DFT results

formula & symmetry & case & theory & remark & resonant phonon-scattering frequency [THz] \\
\hline
4H-SiC & P6$_{3}$mc, #186 & Pt incorporated on the C sublattice (PtC), 4H structure, k site of the C sublattice, defect charge +2 & HSE06 (partly with r²SCAN force constants) + T-matrix & not checked against measurements; the defect's scattering is probably a little low; a weak resonance can come from the cell's size; from a small supercell, whose images affect the defect strongly & 2.5 \\
cubic diamond (C) & - & substitutional F atom (FC), q = +1 & r²SCAN + T-matrix & not checked against measurements & 9.0 \\